Simulation summary

Crystal	Space group	Case	Functional	Remark	Result
MnFe3	Pmma	+1.5% uniaxial strain along [100]	HSE	-	magnetic moment 2.94 μ_B/atom
V15Co	Cmmm	-	r²SCAN	-	volume per atom 13.0 A^3/atom
Sr2PtGe	R3m	-	GGA-PBEsol	without LO-TO splitting	highest Γ-point phonon frequency 199 cm^-1
Na2PbHfSe4	P2/m	-	GGA-PBEsol	-	computed minimum vertical band gap 0.457 eV